Computed values

At the the RPA on a reaction (on r²SCAN's orbitals) level, K2MgH4 (space group I4/mmm) (reaction: release_H2) shows a RPA decomposition energy per H2 released of 1.25 eV per molecule.
According to the RPA on a reaction (on r²SCAN's orbitals), LiMgH3 (space group R3c, #161) has a RPA decomposition energy per H2 released of 0.81 eV per molecule.
According to the RPA on a reaction (on r²SCAN's orbitals), K2NaAlH6 (space group Fm-3m) (reaction: release_H2) has a RPA decomposition energy per H2 released of 1.09 eV per molecule.